First-principles data

According to HSE, PbO (P6_3mc) has a calculated band gap E_g of 2.38 eV. Experimentally, PbO (litharge (α, tetragonal), P4/nmm) has a band gap of 1.9 eV. According to GGA-PBEsol, SrMgO4 (C2) has a mean atomic volume of 12.1 Å³/atom. At the HSE level, LaNiIn2Si (Imm2) (remark: without LO-TO splitting) shows a top zone-centre optical mode of 323 cm⁻¹. At the r2SCAN+rVV10 level, Ti3S2Se3Te (P3m1) shows a mean atomic volume of 21.9 Å³/atom.